1. Ba2WCu2P4 (space group P4_2/nnm): DFT-r2SCAN shear modulus 39 GPa, Young's modulus 96 GPa
2. Zr3Ni2CuAl3 (space group P-62m): DFT-r2SCAN shear modulus 44 GPa, Young's modulus 120 GPa
3. Ca2Y2Sn2O (space group I4/mmm): r2SCAN+rVV10 shear modulus 47 GPa, Young's modulus 116 GPa
4. Pd2PtAg (space group R-3m): DFT-r2SCAN shear modulus 58 GPa, Young's modulus 156 GPa
5. Ce3V2N7 (space group I4/mmm): DFT-r2SCAN shear modulus 94 GPa, Young's modulus 247 GPa
6. Ti3W2O11Cl2 (space group P2_1): r2SCAN+rVV10 shear modulus 36 GPa, Young's modulus 88 GPa
7. LaCu2Sn2 (space group P4/nmm): DFT-r2SCAN shear modulus 27 GPa, Young's modulus 72 GPa
8. CaMgPd (space group P-62m): DFT-PBE shear modulus 22 GPa, Young's modulus 59 GPa
9. Rb2LiLaH6 (space group Fm-3m), no spin: DFT-r2SCAN shear modulus 9.1 GPa, Young's modulus 23.3 GPa
10. LaYCu2Se4 (space group P3m1): DFT-r2SCAN shear modulus 28 GPa, Young's modulus 73 GPa
11. VB4 (space group Pnnm): DFT-r2SCAN shear modulus 243.8 GPa, Young's modulus 541 GPa
12. RbBO2 (space group Cmc2_1): r2SCAN+rVV10 shear modulus 12 GPa, Young's modulus 34 GPa
13. ScMgCuP2 (space group P3m1): DFT-r2SCAN shear modulus 48 GPa, Young's modulus 114 GPa
14. CaBeGe (space group P4/nmm): DFT-r2SCAN shear modulus 48.3 GPa, Young's modulus 115 GPa
15. D022 HfAl3 (space group I4/mmm): DFT-r2SCAN shear modulus 94 GPa, Young's modulus 221 GPa
16. LuFe2Ge2 (space group I4/mmm): DFT-r2SCAN shear modulus 55 GPa, Young's modulus 143 GPa